Compound	Case	Theory	Remark	N 1s ΔBE due to the defect (initial state, single atom, r = 3.1 Å from the defect centre) [eV]	Si 2p ΔBE due to the defect (initial state, single atom, r = 3.2 Å from the defect centre) [eV]	O 1s ΔBE due to the defect (initial state, single atom, r = 3.2 Å from the defect centre) [eV]	O 1s ΔBE due to the defect (initial state, single atom, r = 3.3 Å from the defect centre) [eV]	Si 2p ΔBE due to the defect (initial state, single atom, r = 3.3 Å from the defect centre) [eV]	O 1s ΔBE due to the defect (initial state, single atom, r = 3.5 Å from the defect centre) [eV]
Si₄O₅N₂/Si(001) interface	O vacancy (charge 0; 4.8 Å into the amorphous Si4O5N2 from the interface; nearest its centre are Si at 1.4 Å, Si at 1.4 Å and O at 2.4 Å) in a stack	PBEsol on HSE06 geometries	atoms' shifts narrowly missed their lab check; one small model of the interface	0.02	-0.04	0.01	-0.02	-0.03	-0.04